When Pt_i in amorphous Ir45Ta55 (largest-void insertion with ionic relaxation, mean of the per-site values) is calculated with r2SCAN meta-GGA (remark: a learned potential made the glass), the QTAIM charge of Pt at the saddle point of the hop with the smallest migration barrier is -1.29 e, the Bader atomic volume of Pt at the saddle point of the lowest-barrier jump is 19.6 Å3, the local moment on the Pt atom at the top of the lowest migration barrier is 0 μB and the distance between Pt and the closest neighboring atom at the saddle point of the lowest-barrier jump is 2.51 angstrom.